Simulation summary

| Compound | Space group | Case | Functional | Remark | Result |
|---|---|---|---|---|---|
| Li2CaAs2 | P-3m1 | - | GGA-PBEsol | doubtful: the cell is unstable against strain in DFT | elastic constant C11 22.30 GPa; elastic constant C12 58.24 GPa; elastic constant C13 27.41 GPa; elastic constant C33 87.62 GPa; elastic constant C44 35.96 GPa |
| Ge3SSeTe | Cm | - | PET-OMat-S (machine-learned potential) | - | volume 24.7 Å³/atom |
| Ga2Rh3Y | P6/mmm | - | LDA (VWN) | doubtful | density of states within about 0.2 eV of the Fermi level 0.570 states/eV per atom |
| PbGeO4 | I41md | - | GGA-PBEsol | doubtful: the cell is unstable against strain in DFT | elastic constant C11 301.6 GPa; elastic constant C12 -13.77 GPa; elastic constant C13 134.8 GPa; elastic constant C33 398.3 GPa; elastic constant C44 39.84 GPa |
| InAl3As2Sb2 | Cm | - | SCAN0 | - | theoretical band gap 2.06 eV |
| Co4AgNb | F-43m | on the lattice of NbAgCu4 | PBEsol+DMFT | - | largest lasting moment of a d shell in the paramagnet 0.535 μB; largest instantaneous moment of a d shell 1.776 μB; mass enhancement of the quasiparticles 1.884 |
| La2NiN2 | I4/mmm | - | GGA-PBEsol | - | bulk modulus 122 GPa |
| GaBP2 | P3m1 | -3% biaxial strain in the (0001) plane | GGA-PBEsol | - | energy relative to the unstrained cell 23.11 meV/atom; mean in-plane stress, positive in tension -8.357 GPa |
| As4Se2S | R-3m | at 1.5 GPa | r2SCAN+D3(BJ) | - | lattice constant a 3.692 Å; lattice constant c 38.14 Å; density 5.418 g/cm³; mean distance to the nearest neighbour 2.576 Å; mean distance from the As site to its first shell of neighbours 2.588 Å |
| GeSi3 | Cmcm | -2.25% biaxial strain in the (001) plane | GGA-PBEsol | - | energy relative to the unstrained cell 13.04 meV/atom; mean in-plane stress, positive in tension -4.575 GPa |
| Ga2ZnCuLa | I-4m2 | - | AM05 | - | volume 18.3 Å³/atom |
| D019 Co3W | - | -2% biaxial strain in the (0001) plane | r²SCAN | - | strain normal to the (0001) plane 1.192 % |
| V2ZrBaO8 | P-3m1 | - | HSE | - | lowest optical phonon at the zone centre (negative if imaginary) 12.19 cm⁻¹ |
| Sn2GeSi5 | P3m1 | +1.6% biaxial strain in the (0001) plane, other dimensions held | HSE | - | energy relative to the unstrained cell 6.983 meV/atom; mean in-plane stress, positive in tension 2.818 GPa |
| MgHg4Se2Te3 | I-4m2 | - | r2SCAN+rVV10 | - | volume 32.1 Å³/atom |
| Zn2MgSSe2 | Immm | - | optB88-vdW | - | theoretical band gap 0.00 eV |